First-principles data

Q: What does DFT-r2SCAN give for SbOF [Pna21]?
A: The net spin moment is 0.00 μB/atom.

Task: estimate the DFT-PBE result for MgIr [Pm-3m].
Answer: net spin moment 0.00 μB/atom

Q: What does DFT-r2SCAN give for LaNiC2 [Amm2]?
A: The net spin moment is 0.00 μB/atom.

Task: estimate the r2SCANh result for NaCuCd3S4 [R3m].
Answer: net spin moment 0.00 μB/atom

Q: What does DFT-r2SCAN give for K2NbO3F [I4mm]?
A: The net spin moment is 0.00 μB/atom.

Task: estimate the r2SCAN0 result for K3AcBr6 [P-6m2].
Answer: net spin moment 0.00 μB/atom

Task: estimate the DFT-r2SCAN result for NaCuTiS3 [Pnma].
Answer: net spin moment 0.00 μB/atom

Task: estimate the DFT-r2SCAN result for NaV2F6 [C2/m] (remark: the magnetic order is undecided).
Answer: net spin moment 0.56 μB/atom

Q: What does DFT-r2SCAN give for Sr5Fe6O18 [R3m]?
A: The net spin moment is 0.34 μB/atom.

Q: What does DFT-r2SCAN give for Y2OsC2 [Pnma]?
A: The net spin moment is 0.00 μB/atom.

Q: What does DFT-r2SCAN give for MoN [R-3m]?
A: The net spin moment is 0.00 μB/atom.

Task: estimate the DFT-r2SCAN result for LiTaO3 [Pnma].
Answer: net spin moment 0.00 μB/atom

Task: estimate the r2SCAN+rVV10 result for Ba3CuGe5 [P-62m].
Answer: net spin moment 0.00 μB/atom

Q: What does DFT-r2SCAN give for La2ReN3 [Immm]?
A: The net spin moment is 0.00 μB/atom.

Q: What does r2SCAN+D3 give for BiTeCl [P63mc]?
A: The net spin moment is 0.00 μB/atom.

Q: What does DFT-r2SCAN give for BaLaMgTaO6 [I-4]?
A: The net spin moment is 0.00 μB/atom.